Simulation summary

formula & system & theory & remark & change in the vacuum level from the unmodified surface, with potentials aligned deep in the slab [eV] \\
\hline
F-passivated Si(111) slab, one F per top Si atom, with 6.9 F per square nanometre adsorbed on it & periodic surface cell, 1.15 nm² in area & RPBE//r2SCAN+rVV10 & a rebuilt layer, which a real surface needn't reach; r2SCAN+rVV10 missed its lab check on level shifts & -0.13 \\
initially bare wurtzite-structure ZnO(10-10) in which each of 1.5 O per nm² has been replaced by 2 Br & periodic surface cell, 1.34 nm² in area & rev-vdW-DF2//r2SCAN+rVV10 & a rebuilt layer, which a real surface needn't reach & 0.00 \\